According to MACE-MPA-0 (machine-learned potential), TiMn<sub>2</sub>B<sub>6</sub> (R-3m, #166) has a V/N of 7.7 Å3/atom. At the HSE06@PBE level, Al<sub>Ga</sub><sup>×</sup> (site 1 of 2) in InGaAlAs<sub>3</sub> (Pm, #6) (24-atom supercell) shows a computed largest energy gap near the Fermi level of 1.309 eV and a computed ε(lowest unoccupied) − ε(highest occupied) of 1.309 eV. At the PBE+D3(BJ) level, InGa<sub>4</sub>As<sub>4</sub>Sb(11-20) (R3m, #160) (film 8.3 angstroms in thickness) shows a VBM depth below vacuum of 4.69 eV. According to PBE+D3, the (11-20) surface of wurtzite AlSb (P63mc) (4.4 Å film) (remark: doubtful: it includes the strain energy of another functional's geometry) has a surface formation energy of 0.58 J/m2. According to PET-OMat-S (machine-learned potential), HfZr<sub>4</sub>N<sub>5</sub> (I4/m, #87) has an elastic tensor component C<sub>44</sub> of 102.5 GPa. At the LDA level, a (110) film of NiFe (about 9 Å thick ({100} on the underlying cubic axes), with Cu for the outermost Fe) shows a workfunction of 4.76 eV. According to LDA, Al<sub>2</sub>MnCu(110) (P4/mmm, #123) (film 5.9 angstroms in thickness) has a workfunction of 4.74 eV. According to PBEsol, HfGeSi<sub>4</sub>N<sub>8</sub> (R3m, #160) (remark: doubtful: it includes the strain energy of another functional's geometry) has a ΔH<sub>f</sub> of -0.85 eV per atom. At the PBEsol level, the (110) surface of LiGe2N3 (Cmc21) (9.6 Å film) shows a surface formation energy of 1.45 J/m2. According to MACE-MPA-0 (machine-learned potential), a sheet of TiSnS2TeSe has a ΔH<sub>f</sub> of -0.68 eV per atom. According to PBEsol, FePtNi (P3m1, #156) has an elastic tensor component C<sub>12</sub> of 156.3 GPa, an elastic tensor component C<sub>13</sub> of 141.6 GPa, an elastic tensor component C<sub>33</sub> of 395.3 GPa, an elastic tensor component C<sub>44</sub> of 79.61 GPa, a largest atomic spin magnetic moment of 2.775 Bohr magnetons and a ν<sub>H</sub> of 0.311. At the LDA level, Mo<sub>2</sub>SSe<sub>3</sub> (Pmn2<sub>1</sub>, #31) shows a computed E<sub>g</sub>^dir of 1.204 eV. At the rev-vdW-DF2 level, a 2D sheet of β-MgCl<sub>2</sub> (3L) shows a mean nearest-neighbour distance of 2.507 Å, a vertical distance between the top and bottom atoms of 14.43 Å and a mean interlayer spacing ⟨d⟩ of 5.839 Å. According to EAM (force field), L1₁-ordered PtCu has a V/N of 12.8 Å3/atom. According to PBE0@PBE, Te<sub>S</sub> (site 3 of 4) in 8H-ZnS (1-in-24 replacement) has a computed largest energy gap near the Fermi level of 3.419 eV and a computed ε(lowest unoccupied) − ε(highest occupied) of 3.419 eV. Measurements on undoped ZnS (8H, P63mc) find a band gap of 3.83 eV. According to PBEsol, the (110) surface of AgCd (Pm-3m) (7.0 Å film) (remark: doubtful) has a N(E) within ~0.2 eV of E<sub>F</sub> of 0.368 states/eV per atom. According to HSE06@PBE, A-La<sub>2</sub>O<sub>3</sub>(10-11) (film 8.9 angstroms in thickness) has a VBM depth below vacuum of 3.44 eV. At the MACE-MPA-0 (machine-learned potential) level, BaHfO<sub>2</sub>(11-20) (R3m, #160) (film 3.7 angstroms in thickness) shows a surface formation energy of -0.05 J/m2. At the MACE-MPA-0+D3(BJ) (machine-learned potential) level, Sb<sub>4</sub>Se<sub>3</sub>Te<sub>3</sub> (Pm, #6) (remark: without LO-TO splitting) shows an ω<sub>max</sub>(Γ) of 189 cm^-1. According to LDA, ScAlN<sub>2</sub>(010) (Pmmn, #59) (film 4.4 angstroms in thickness) has a conduction band minimum below the vacuum level of 2.77 eV. At the PBE level, the (10-10) surface of anti-CdI2-type Ti2O (P-3m1) (15.5 Å film) shows a workfunction of 3.62 eV. At the HSE06 level, a 2D sheet of Sn<sub>3</sub>S<sub>2</sub>Se<sub>4</sub> shows a VBM depth below vacuum of 6.67 eV. According to PBE, the (010) surface of ZrTa4C5 (Immm) (6.8 Å film) has a mean nearest-neighbour distance of 2.184 Å, a film thickness measured between the outermost atomic centers of 4.713 Å and a shortest interatomic contact of 2.080 Å. At the PBEsol level, As<sub>Te</sub> (next to 2 Cd and 2 Zn) in Cd<sub>2</sub>ZnTe<sub>3</sub> (Imm2, #44) (x_As = 6.67%) shows a lattice parameter along the a axis of 4.429 Å, a length of lattice vector b of 13.39 Å, a cell parameter along the c axis of 6.355 Å, an average distance from the dopant site to its 4 nearest neighbors of 2.495 Å and an atomic volume change ΔΩ/Ω<sub>0</sub> of -1.792 %. According to PBE, Sn<sub>Al</sub> in MgAl (R-3m, #166) (1-in-16 replacement) has a ΔE<sub>sub</sub> of -0.21 eV. At the PET-MAD-S 1.6 (machine-learned potential) level, a 2D sheet of Sc<sub>2</sub>F<sub>3</sub>Br<sub>3</sub> (R3, #146) (1 monolayer) (remark: doubtful: it includes the strain energy of another functional's geometry) shows a ΔH<sub>f</sub> of -3.07 eV per atom. According to PBE, a 2D sheet of ScNbS<sub>4</sub> (P2/m, #10) (1 monolayer) has a computed energy gap of 0.00 eV. At the PBE level, Cl substituting for O in In2CO (P3m1) (1 in 9) shows a ΔE<sub>sub</sub> of 1.97 eV. According to HSE06, a sheet of Hf3Se5S has a VBM depth below vacuum of 6.26 eV. At the LDA level, the (10-10) surface of NiPt (R-3m) (4.6 Å film) shows a mean nearest-neighbour distance of 2.443 Å, a film thickness measured between the outermost atomic centers of 3.363 Å and a shortest interatomic contact of 2.409 Å. According to LDA (VWN), a sheet of PtS2 (P-3m1) (5 layers) (remark: doubtful: the gap is so narrow that the bands may be inverted) has a conduction-band effective mass of 0.35 mₑ. According to SevenNet-l3i5+D3(BJ) (machine-learned potential), I<sub>Te</sub> in Mg<sub>3</sub>ZnTe<sub>4</sub> (P-43m, #215) (1-in-16 replacement) has a ΔE<sub>sub</sub> of -0.33 eV.